{"compound": "alpha-Al2O3", "space_group": "R-3c", "system": "Ta on Al's site, charge +2", "method": "hybrid DFT (HSE06)", "radial distance R of the 3 nearest O atoms from Ta [Å]": 1.90, "radial force constant k_r between Ta and each of its 3 nearest O neighbours [eV/Å²]": 19.0, "interatomic distance r between Ta and its 4th–6th closest O atoms [Å]": 2.03, "k_stretch(Ta–O) for the 4th–6th nearest O [eV/Å²]": 7.4}